DFT results

According to DFT (r2SCAN), a (11-20) slab of Mg1 S2 (R-3m) (thickness t = 5.9 Å) has an EA of 3.6 eV.

Experimentally, Cd1 S1 (P63mc) has an electron affinity of 4.5 eV (n-type). At the DFT (r2SCAN) level, a (11-20) slab of Cd1 S1 (R3m) (thickness t = 4.1 Å) shows an EA of 3.7 eV.

According to hybrid DFT (HSE06), the (010) surface of Rb2Na3Br5 (C2/m) (8.9 Å film) has an EA of 1.7 eV.

At the mBEEF level, a (010) slab of Cd2 Pb2 Se5 Sn1 (R-3m) (thickness t = 8.4 Å) shows an EA of 3.8 eV.

According to rVV10, a 2D sheet of Al1 As1 S1 Si1 (P3m1) (1 ML) (remark: doubtful) has an EA of 3.9 eV.

According to HISS, a film, in (010) orientation, of I5 In1 Tl4 (thickness ≈ 10 Å, Ag substituted for the outermost In) has an EA of 2.9 eV.

According to DFT (r2SCAN), a (100) slab of Cs2 Sb1 (Pnma) (thickness t = 16.0 Å) has an EA of 1.1 eV.

At the hybrid DFT (HSE06) level, a (11-20) slab of ordered InP0.5As0.25Sb0.25 (P3m1) (thickness t = 6.4 Å) shows an EA of 4.0 eV.

According to HSEsol, a 2D sheet of Mo1 Re1 S4 (Pm) (1 ML) has an EA of 4.3 eV.

According to hybrid DFT (HSE06), the (001) surface of ScSeS (C2/m) (20.2 Å film) has an EA of 4.2 eV.

At the DFT (PBEsol) level, a (10-10) slab of K1 Rh1 Se2 (P-3m1) (thickness t = 9.9 Å) shows an EA of 3.8 eV.

According to rVV10, a 2D sheet of Bi2 Ge2 S5 (P-3m1) (1 ML) has an EA of 5.3 eV.